[r2SCAN meta-GGA] Mg7In5 (No. 65): formation energy from the elements = -0.13 eV/atom
[r2SCAN meta-GGA] 15R-zinc monosulfide: density = 4.13 g/cm³, energy above the convex hull of competing phases = -597 meV/atom, energy of cohesion = 3.19 eV/atom; vs experiment: ZnS (phase not stated): cohesive energy 3.18 eV per atom (bulk 3D crystal); ZnS (wurtzite, P63mc): density 4 g/cm³ (293 to 298 K)